Ra3Ni2H12 (P-3m1) / HSE06 / computed E_g 0.00 eV